Calculated properties

HfSnO4 [R-3m]
functional: HSE06@PBE
calculated band-gap energy: 3.8 eV